Calculated properties

compound; space group; method; result
Co2HfTe3; P21/m; r2SCAN+rVV10; maximum local spin magnetic moment μ_spin within a sphere 1.85 μB
zincochromite (ZnCr2O4); -; r2SCAN+U; "maximum local spin magnetic moment μ_spin within a sphere 2.43 μB; stabilization energy of the best altermagnetic state over the best competing magnetic state -2.2 meV per magnetic atom"
La5In2Si2; Cmce; r2SCAN; "maximum local spin magnetic moment μ_spin within a sphere 0.30 μB; stabilization energy of the best altermagnetic state over the best competing magnetic state -26 meV per magnetic atom"
GaZrMoO6; P42nm; r2SCAN+U; "maximum local spin magnetic moment μ_spin within a sphere 0.55 μB; mean spin-splitting energy over the uppermost 1 eV of the occupied bands 0.029 eV; splitting between spin-up and spin-down bands averaged over the bottom 1 eV of empty states 0.046 eV; stabilization energy of the best altermagnetic state over the best competing magnetic state 0.1 meV per magnetic atom"
Ir2VGa; P4/mmm; r2SCAN; maximum local spin magnetic moment μ_spin within a sphere 0.70 μB
FeAs2O4; P42/mbc; r2SCAN+U; "maximum local spin magnetic moment μ_spin within a sphere 3.44 μB; stabilization energy of the best altermagnetic state over the best competing magnetic state -27 meV per magnetic atom"
Y2Fe12P7; P-6; r2SCAN; maximum local spin magnetic moment μ_spin within a sphere 2.81 μB
V3SCl7; Cm; r2SCAN+U+rVV10; maximum local spin magnetic moment μ_spin within a sphere 1.71 μB
Mg2TaWO6; R3; r2SCAN+U; maximum local spin magnetic moment μ_spin within a sphere 1.47 μB
Bi2CoTiO6; P21/c; r2SCAN+U; "maximum local spin magnetic moment μ_spin within a sphere 2.62 μB; stabilization energy of the best altermagnetic state over the best competing magnetic state -2.9 meV per magnetic atom"
Ag(BF4)2; C2/m; r2SCAN+rVV10; maximum local spin magnetic moment μ_spin within a sphere 0.60 μB
Co6Al5Si; Cmmm; r2SCAN; maximum local spin magnetic moment μ_spin within a sphere 0.68 μB